N2 adsorbed on Rh(111) precovered with 9.9 CO per nm², 1.01 nm² cell by RPBE//rev-vdW-DF2 (remark: the same calculation in rev-vdW-DF2 missed its lab check on clean surfaces) => energy of adsorption (negative = exothermic) 0.47 eV, ΔE_ads relative to the clean surface (positive = weaker adsorption) 0.68 eV
Ga2Se2Te monolayer, α-In2Se3 structure, selenium-gallium-selenium-gallium-tellurium from the bottom, relaxed from a polar starting structure with the fourfold-coordinated metal at the bottom and the sixfold-coordinated one on top by DFT-PBEsol (remark: not checked against measurements; rough, as the gap is nearly or fully closed) => calculated band gap 0.00 eV
wurtzite aluminium nitride, Ru_Al, charge 0, spin 1/2, about C1 symmetry, nucleus: N with 3 Al at 1.84 to 1.88 Å and 1 Ru at 2.02 Å, 2.02 Å from the atom with the most spin, the lower in isotropic coupling's size of 2 such by hybrid DFT (HSE06) => ¹⁴N A-tensor eigenvalue of smallest magnitude 0.11 MHz, nitrogen-14 hyperfine interaction tensor eigenvalue with the middle absolute value 3.50 MHz, ¹⁴N hyperfine A-tensor eigenvalue with the largest absolute value 14.4 MHz, core-polarization contribution to the ¹⁴N isotropic hyperfine coupling constant -2.54 MHz
MgZnSe2 (space group P-4m2, no. 115), Li_Mg, alloy with ordered site occupancies by r2SCAN+rVV10 with HSE06 band edges + a polaron self-interaction correction (remark: a charge may not be stable; the host's gap may be too narrow; this method missed its lab check) => acceptor level (0/1-) above E_v 0.61 eV, acceptor level (0/1-) below E_c 2.33 eV
freestanding Hf0.5Zr0.5O2 membrane with (101) faces and 8 cation layers, derived from the polar oIII polymorph (Pca2_1), c as the polar axis, Hf and Zr alternating plane by plane, each face of the 37 Å² slab cell carrying 3 × (NH instead of O) by one-shot HSE06 on r2SCAN+rVV10 orbitals and geometries (remark: not checked against measurements; includes the effect of the field from its faces' net charge; it may have no barrier to the lower form; only metastable) => surface excess energy per unit area, averaged over the top and bottom surfaces and referenced to the crystal and free NH3 and H2O at 0 K 2.930 J/m^2
the aqueous cleavage of the Si-O bond of Si(OSiH3)2(CH3)-OSiH3 (a cluster model of a low-k organosilicate) by H3PO4 with H3O⁺, 3 further explicit waters, etchant at 1 mol/L, its parts already together, direct path with no adduct by ωB97M-V/C-PCM//B3LYP-D4 (remark: this method missed its lab check) => G(reactant complex) − G(separated reactants) at 25 °C 36.8 kJ mol⁻¹, transition-state free energy relative to infinitely separated reactants at 25 °C (new Si–O bond forms as old Si–O bond breaks, with 2 H transfers) 90.4 kJ mol⁻¹, product-complex free energy at 25 °C, referenced to the free reactants 48.0 kJ mol⁻¹
zinc-blende ZnTe, P_Te-v_Te complex, charge +1, Cs symmetry, local vibrational mode: the 2nd highest of 4 by RPBE at r2SCAN's lattice => harmonic vibrational frequency (64-site supercell, single k-point) 355 1/cm
the reaction RuO4* → RuO3* + O* on Ru(10-15) precovered with 5.9 Si per nm², 1.35 nm² cell by harmonic transition-state theory on rev-vdW-DF2 (remark: this method missed its lab check on clean surfaces' barriers; the barrier may be far too high, as the top wasn't joined to the reactant; no saddle, as the path falls straight to the products; may be too fast, as any rise to the separated fragments isn't counted) => log10 k_f(200 °C) in s⁻¹ 8.3, log10 k_f(300 °C) in s⁻¹ 9.1, log10 k_f(400 °C) in s⁻¹ 9.7, log10 of the reaction probability per gas-surface collision at 300 °C 0.0
Ge(100)-(2×1), with one OH and one H on each dimer, and every OH on the same side of the row, after replacing 0.8 OH per nm² by Cl, 1.28 nm² cell by r2SCAN+rVV10 (remark: from a provisional projection) => mean Cl-Ge ICOHP for added Cl bonded to 1 Ge -5.89 eV, mean Cl-Ge bond order (ICOBI) for added Cl bonded to 1 Ge 0.83
monoclinic (P21/c) Hf0.5Zr0.5O2 with Y on 12.5% of cation sites and F on 6.25% of anion sites, zero stress, one Hf14Zr14Y4O60F4 special quasirandom structure (SQS) by r2SCAN+rVV10 => Z*(Y), mean 3.93 e, Z*(Hf), mean 5.12 e, Z*(Zr), mean 5.17 e, Z*(O), mean -2.56 e, Z*(F), mean -1.51 e
gaseous SnMe2(OMe)2, name: dimethoxodimethyltin by G0W0@ωB97X-D3(BJ)//ωB97X-D3(BJ) => ionization energy of occupied level 1, counted from the highest, degenerate levels grouped 10.0 eV
a-In-Zn-O (cation ratio In:Zn = 5:1), O atom (neighbours In at 2.07 Å (which has 5 O), In at 2.10 Å (5 O), In at 2.12 Å (6 O), Zn at 2.19 Å (4 O)), undefected host, quenched structure no. 4 by DFT (r2SCAN) (remark: not checked against measurements; a learned potential made the glass) => O 1s binding energy shift without final-state effects, relative to the O average in the defect-free film 0.26 eV
low-density amorphous InGaZnO4 (5.53 g/cm³), O atom (bonded to 1 In and 2 Ga; 3.35 Å from the defect) at an O vacancy with one H 2.7 Å away (charge -1; as H on metal; the missing O was bonded to 2 In and 1 Zn; the metals nearest to the vacant site are Zn at 1.7 Å, In at 1.7 Å, In at 2.3 Å, Zn at 3.2 Å and In at 3.3 Å) by DFT (r2SCAN) (remark: not checked against measurements; a learned potential made the glass; metals trap two of the electrons, and in HSE06 such forms are almost never as stable as charge +1; without the cell's charged background, about 0.2 eV higher per unit of positive charge; with the core hole its sign may differ) => O 1s binding energy shift without final-state effects, relative to the O average in the defect-free film 0.08 eV, defect-induced initial-state shift in the O 1s binding energy of the same atom -0.03 eV
MgZn3Se4 (space group P-43m, no. 215), Ni_Zn, ordered alloy, chemical potentials referenced to the elemental phases by hybrid DFT (HSE06) (remark: a hybrid suits this metal reservoir poorly; not checked against measurements) => ΔH_f (E_F = E_VBM + E_g/2) 0.85 eV, q minimizing the formation energy E_f(q) at E_F = E_g/2 above the VBM 0.00 e, ΔE_f(q = 0) with the Fermi energy at the VBM 0.85 eV, ΔE_f(q = -1) with the Fermi energy at the VBM 2.86 eV
a-InGaZnO (In:Ga:Zn = 2:3:1), O atom (bonded to 3 Ga; 3.01 Å from the defect) at an O vacancy holding one H (charge +1; as H on metal; the missing O was bonded to 2 In and 2 Ga; nearest metals Ga at 1.9 Å, Ga at 2.2 Å, In at 2.4 Å, In at 2.4 Å and Zn at 3.5 Å) by DFT (r2SCAN) (remark: not checked against measurements; a learned potential made the glass; without the cell's charged background, about 0.2 eV higher per unit of positive charge; with the core hole its sign may differ) => O 1s binding energy shift without final-state effects, relative to the O average in the defect-free film 0.78 eV, defect-induced initial-state shift in the O 1s binding energy of the same atom 0.03 eV
monoclinic HfO2(-111) hydroxylated to 2.3 terminal OH/nm² and 2.3 bridging OH/nm², reaction O-H* + O-GaMe2* → (O)2GaMe* + CH4 (later ligand exchange; following O-H* + GaMe3 → O-GaMe2* + CH4; the grafted Ga is bonded to one O and one OH of the surface), A_cell = 1.31 nm² by transition-state theory on r2SCAN+rVV10 (remark: this method missed its lab check on barriers) => lg(k/s⁻¹) for passage through the transition state at 100 °C -7.6, lg(k/s⁻¹) for passage through the transition state at 200 °C -3.2, lg(k/s⁻¹) for passage through the transition state at 300 °C -0.4, lg(k/s⁻¹) for passage through the transition state at 400 °C 1.6